First-principles data

LiAuB2C2 (No. 164) by LDA (remark: doubtful: it includes the strain energy of another functional's geometry) => E_f 0.08 eV atom⁻¹
3R-MoSSe (No. 160) by PET-OMat-S+D3(BJ) (machine-learned potential) => cell volume per atom 18.5 Å3/atom
MoSTe (No. 186) by PBE+D3(BJ) => ρ_calc 6.980 g/cm³, average nearest-neighbor distance ⟨d_NN⟩ 2.515 Å, lattice parameter along the a axis 3.317 Å, length of lattice vector c 12.76 Å, mean separation ⟨d⟩ between tellurium and its 3 closest neighbors 2.714 Å
Al2SeS, sheet, two layers, parallel, Se over a hollow by r2SCAN+D3(BJ) => bilayer binding energy 0.237 J m-2